DFT results

a-InGaZnO4 at a low density of 5.53 g/cm³, O atom (bonded to 1 In, 1 Ga and 1 Zn; 2.57 Å from the defect) at an O vacancy holding two H (charge 0; as two H on metals; the missing O was bonded to 3 In and 1 Ga; nearest metals Ga at 1.9 Å, In at 2.3 Å, In at 2.4 Å, In at 2.8 Å and In at 3.6 Å) by r²SCAN (remark: not checked against measurements; a learned potential made the glass; includes a lasting rearrangement of the glass; with the core hole its sign may differ) → initial-state O 1s binding-energy shift (relative to its element's mean in the defect-free film) -0.37 eV, initial-state O 1s binding-energy shift (relative to the same atom without the defect) 0.06 eV